Ge(111) surface with each outermost Ge atom capped by one H atom, surface Ge atom (bonded to 3 Ge, and to Si of the adsorbate; 0.1 Å above the adsorbate-free surface's top heavy atom) beside the adsorbed product of the step Ge-H* + SiMe3(NMe2) → Ge-SiMe3* + HNMe2, coverage 0.80 per nm²
functional: HSE06 ΔSCF on r²SCAN+rVV10 geometries
remark: its lab check passed, but had no case like this; a 3p hole stands in for the 3d one; the product may have lower forms
EB(Ge 3d5/2) (adsorbate-free surface E_vac = 0, calibrated to one experimental line): 33.73 eV
ΔEB(Ge 3d5/2) relative to the substrate line: -0.08 eV